Task: estimate the GGA-PBEsol result for O2-lithium cobaltate in P63mc, No. 186.
Answer: theoretical density 5.098 g/cc, average nearest-neighbor distance 1.942 angstrom, a 2.801 angstrom, c-axis length 9.381 angstrom and minimum nearest-neighbour distance for Co 1.906 angstrom
As measured, it has a = 2.806, c = 9.52 Å (O2). As measured, LiCoO2 (R-3m) has a density of 5.1 g/cm³.

Q: What does GGA-PBEsol give for SeMoO6 in P6/mmm, No. 191?
A: The theoretical density is 4.109 g/cc, the average nearest-neighbor distance is 1.846 angstrom, the a is 7.175 angstrom, the c-axis length is 7.367 angstrom and the average nearest-neighbor distance at the 6-coordinate Se site is 1.867 angstrom.